1. ZrPdZn2 (space group Pmmn): DFT (r2SCAN) Fermi-level DOS projected onto Zr 4d orbitals (per eV per Zr atom) 0.63, Fermi-level DOS projected onto Pd 4d orbitals (per eV per Pd atom) 0.20, Fermi-level DOS projected onto Zn 3d orbitals (per eV per Zn atom) 0.007
2. ordered CaMgGe$_{0.5}$Si$_{0.5}$ (space group No. 187): DFT (r2SCAN) spectral reflectance R(λ) at 450 nm 53 %, spectral reflectance R(λ) at 550 nm 60 %, spectral reflectance R(λ) at 633 nm 61 %, spectral reflectance R(λ) at 650 nm 60 %